When a neutral Ta-site vacancy in tetragonal TaPd (P4/mmm, no. 123) (32-atom host supercell, Ta-rich regime) is calculated with OFR2 (remark: doubtful: it includes the strain energy of another functional's geometry), the formation energy E_f is 2.2 eV.
When a neutral Nb interstitial in trigonal Ti2TaNbC2 (P3m1, no. 156) (pure-element reservoirs, 48-atom supercell) is calculated with r²SCAN, the formation energy E_f is 3.6 eV.
When a neutral N interstitial in orthorhombic Ga5AlN6 (C222, no. 21) (pure-element reservoirs, 24-atom supercell) is calculated with SevenNet-0 (machine-learned potential), the formation energy E_f is 3.4 eV.
We ran PET-OMAD-S (machine-learned potential) on a neutral Al-site vacancy in hexagonal Zr3Rh2AuAl3 (P-62m, no. 189) (pure-element reservoirs, 27-atom supercell) and found that its formation energy E_f is 2.1 eV.